Task: estimate the DFT-r2SCAN result for a (0001) surface slab of Pt2Au (about 14 Å thick ({111} on the underlying cubic axes), with Ni for the outermost Pt) (remark: doubtful: the cell isn't fully relaxed).
Answer: magnetic moment 0.31 Bohr magnetons per atom

Task: estimate the DFT-HSE06 result for Y3PSb2 in C2/m.
Answer: calculated bandgap energy 0.00 eV

Q: What does PBEsol+DMFT give for CaRhSiN in P4/nmm?
A: The largest long-lived d-shell local moment in the paramagnetic state is 0.015 Bohr magnetons, the maximum equal-time d-shell moment is 1.061 Bohr magnetons and the quasiparticle mass renormalization is 1.034.

Q: What does DFT-r2SCAN give for Pb substituting for In in MgPd3In3 in R-3m (1 in 12)?
A: The energy of substitution is 0.82 eV.

Q: What does DFT-PBEsol give for V4AgTe8(001) surface in F-43m (10.9 Å film)?
A: The surface energy is 0.38 J/m2.

Q: What does rev-vdW-DF2 give for a neutral missing La atom (12-fold site) in La2Pd5Ge2 in P4/mmm (36-atom cell, from the pure elements) (remark: doubtful: it includes the strain energy of another functional's geometry)?
A: The formation enthalpy is 4.24 eV.

Task: estimate the MVS result for Sb substituting for Zn (next to 4 S) in Zn3S2Se in P31m (16.7% Sb) (remark: doubtful: the cells may be in different spin or electronic states, so their differences needn't come from the stated change).
Answer: total magnetization of the cell 0.499 Bohr magnetons and largest atomic spin magnetic moment 0.190 Bohr magnetons

Q: What does DFT (LDA) give for YTiGe(100) surface in I4/mmm (8.0 Å film)?
A: The magnetic moment is 0.00 Bohr magnetons per atom.

Task: estimate the rev-vdW-DF2 result for As at the S position (site 2 of 8) in Hf4ZrS8Te2 in P3m1 (1 in 24).
Answer: electronic DOS in a window of about ±0.4 eV centered on the Fermi energy 0.221 states/eV per atom

Task: estimate the DFT (LDA) result for I at the Se position in pyrite-type MgSe2 (1 in 16) (remark: doubtful).
Answer: calculated largest energy gap near the Fermi level 0.484 eV

Task: estimate the DFT-PBEsol result for Ni2Zr3Ge4 in C2/m.
Answer: electronic DOS in a window of about ±0.2 eV centered on the Fermi energy 0.500 states/eV per atom, Hill-averaged shear modulus G_H 58.93 GPa, Young's modulus (Voigt–Reuss–Hill average) 156.0 GPa, Poisson's ratio ν_H in the Hill approximation 0.324, v_L (polycrystal) 5.385 km/s and v_t (polycrystal) 2.748 km/s

Task: estimate the rSCAN result for CaMnIrO4 in P2/m (remark: doubtful: it includes the strain energy of another functional's geometry).
Answer: ΔH_f -1.91 eV/atom

Q: What does HSE06+D3(BJ) give for IrSnS4 in C2/m?
A: The electronic DOS in a window of about ±0.2 eV centered on the Fermi energy is 0.572 states/eV per atom.

Task: estimate the DFT-PBEsol result for CaCu2P2(100) surface in P4/nmm (4.0 Å film).
Answer: surface energy 0.88 J/m2

Q: What does PET-OMat-S (machine-learned potential) give for Y3MnAl3Ge2 in P-62m (remark: not the ground state)?
A: The ΔH_f is -0.66 eV/atom.

Task: estimate the SOGGA11 result for ordered Sn0.4Si0.6 in I-4m2.
Answer: calculated energy gap between occupied and unoccupied states 0.000 eV